Task: estimate the r2SCAN (VASP) result for substitutional Ir on the Ru site at the (111) intrinsic stacking fault in Ru (ruthenium) (space group No. 225) (remark: this method missed its lab check).
Answer: Δγ per 1% of sites (dilute random solution estimate) 10.9 mJ/m²

Task: estimate the DFT-r2SCAN result for substitutional Ir solute on the Pt site at a coherent (111) twin boundary in Pt (platinum) (space group No. 225) (remark: this method missed its lab check).
Answer: Δγ per 1% of sites (dilute random solution estimate) -0.2 mJ/m²